Nb$_{2}$Rh$_{2}$In (space group I4/mmm) was studied in PBEsol+DMFT, where its max. long-lived d moment (PM state) equals 0.093 Bohr magnetons, its maximum instantaneous local moment of a d shell equals 1.718 Bohr magnetons and its ratio of the quasiparticle effective mass to the band mass equals 1.121.

Within PBEsol+DMFT, MnRu$_{2}$Bi (space group Fm$\bar{3}$m) (at the lattice parameters of MnRu$_{2}$Sb) is found to have a max. long-lived d moment (PM state) of 3.673 Bohr magnetons and a maximum instantaneous local moment of a d shell of 3.810 Bohr magnetons.

1T-CoTe$_{2}$ was studied in PBEsol+DMFT, where its max. long-lived d moment (PM state) equals 0.074 Bohr magnetons, its maximum instantaneous local moment of a d shell equals 1.327 Bohr magnetons and its ratio of the quasiparticle effective mass to the band mass equals 1.169.

Within PBEsol+DMFT, Rb2MoCl4Br2 (space group I4/mmm) is found to have a max. long-lived d moment (PM state) of 1.863 Bohr magnetons and a maximum instantaneous local moment of a d shell of 2.278 Bohr magnetons.

Within PBEsol+DMFT, B2 MnPd (space group Pm-3m) (+1.2% biaxial strain in the (001) plane) (remark: not the ground state) is found to have a max. long-lived d moment (PM state) of 3.973 Bohr magnetons and a maximum instantaneous local moment of a d shell of 4.050 Bohr magnetons.

MnNi$_{2}$Pt$_{9}$ (space group P$\bar{3}$m1) was studied in PBEsol+DMFT, where its max. long-lived d moment (PM state) equals 3.953 Bohr magnetons and its maximum instantaneous local moment of a d shell equals 4.064 Bohr magnetons.

Within PBEsol+DMFT, L21 MnCo$_{2}$Sn is found to have a max. long-lived d moment (PM state) of 3.561 Bohr magnetons and a maximum instantaneous local moment of a d shell of 3.709 Bohr magnetons.

FePt$_{2}$In (space group P4/mmm) was studied in PBEsol+DMFT (remark: not the ground state), where its max. long-lived d moment (PM state) equals 2.800 Bohr magnetons and its maximum instantaneous local moment of a d shell equals 2.947 Bohr magnetons.

half-Heusler HfRhSb (space group F$\bar{4}$3m) was studied in PBEsol+DMFT, where its max. long-lived d moment (PM state) equals 0.023 Bohr magnetons and its maximum instantaneous local moment of a d shell equals 1.165 Bohr magnetons.

ZrRh3 (space group Pm-3m) (on the lattice of TiRh3) was studied in PBEsol+DMFT, where its max. long-lived d moment (PM state) equals 0.038 Bohr magnetons, its maximum instantaneous local moment of a d shell equals 1.239 Bohr magnetons and its ratio of the quasiparticle effective mass to the band mass equals 1.098.

Within PBEsol+DMFT, Ru (uniaxial strain ε = +1.5% along [0001]) is found to have a max. long-lived d moment (PM state) of 0.076 Bohr magnetons, a maximum instantaneous local moment of a d shell of 1.587 Bohr magnetons and a ratio of the quasiparticle effective mass to the band mass of 1.189.

Within PBEsol+DMFT, CrWN$_{2}$ (space group Pmm2) is found to have a max. long-lived d moment (PM state) of 0.707 Bohr magnetons, a maximum instantaneous local moment of a d shell of 2.073 Bohr magnetons and a ratio of the quasiparticle effective mass to the band mass of 1.543.

CrN2 (space group P-6m2) was studied in PBEsol+DMFT, where its max. long-lived d moment (PM state) equals 0.000 Bohr magnetons and its maximum instantaneous local moment of a d shell equals 1.815 Bohr magnetons.

Within PBEsol+DMFT, Ti4Al (space group I4/m) is found to have a max. long-lived d moment (PM state) of 0.255 Bohr magnetons, a maximum instantaneous local moment of a d shell of 1.676 Bohr magnetons and a ratio of the quasiparticle effective mass to the band mass of 1.296.

Within PBEsol+DMFT, Rh2Co4AlGa5 (space group I4/mmm) is found to have a max. long-lived d moment (PM state) of 0.245 Bohr magnetons, a maximum instantaneous local moment of a d shell of 1.367 Bohr magnetons and a ratio of the quasiparticle effective mass to the band mass of 1.511.

MnCd$_{3}$Te$_{4}$ (space group P$\bar{4}$3m) was studied in PBEsol+DMFT (remark: not the ground state), where its max. long-lived d moment (PM state) equals 4.831 Bohr magnetons and its maximum instantaneous local moment of a d shell equals 4.849 Bohr magnetons.

Within PBEsol+DMFT, TaMoVCrC2 (space group P4mm) (-2% uniaxial strain along [110]) is found to have a max. long-lived d moment (PM state) of 0.231 Bohr magnetons, a maximum instantaneous local moment of a d shell of 1.921 Bohr magnetons and a ratio of the quasiparticle effective mass to the band mass of 1.175.

Within PBEsol+DMFT, Hf$_{3}$NiN (space group Cmcm) is found to have a max. long-lived d moment (PM state) of 0.044 Bohr magnetons, a maximum instantaneous local moment of a d shell of 1.062 Bohr magnetons and a ratio of the quasiparticle effective mass to the band mass of 1.062.

Within PBEsol+DMFT, cubic perovskite BaNbO$_{3}$ (space group Pm$\bar{3}$m) is found to have a max. long-lived d moment (PM state) of 0.206 Bohr magnetons, a maximum instantaneous local moment of a d shell of 1.488 Bohr magnetons and a ratio of the quasiparticle effective mass to the band mass of 1.243.

Within PBEsol+DMFT, FeAl (space group Cmcm) is found to have a max. long-lived d moment (PM state) of 1.309 Bohr magnetons, a maximum instantaneous local moment of a d shell of 2.054 Bohr magnetons and a ratio of the quasiparticle effective mass to the band mass of 3.199.

Ba2RuTlO6 (space group Fm-3m) was studied in PBEsol+DMFT (remark: not the ground state), where its max. long-lived d moment (PM state) equals 2.395 Bohr magnetons and its maximum instantaneous local moment of a d shell equals 2.708 Bohr magnetons.

TiGaAl (space group P4/nmm) (at the lattice parameters of HfGaAl) was studied in PBEsol+DMFT, where its max. long-lived d moment (PM state) equals 0.205 Bohr magnetons, its maximum instantaneous local moment of a d shell equals 1.669 Bohr magnetons and its ratio of the quasiparticle effective mass to the band mass equals 1.200.

1T-CrSe$_{2}$ was studied in PBEsol+DMFT, where its max. long-lived d moment (PM state) equals 2.741 Bohr magnetons and its maximum instantaneous local moment of a d shell equals 3.096 Bohr magnetons.

Within PBEsol+DMFT, Fe3Ni4Ge (space group P4/mmm) (at 8 GPa) is found to have a max. long-lived d moment (PM state) of 2.158 Bohr magnetons and a maximum instantaneous local moment of a d shell of 2.544 Bohr magnetons.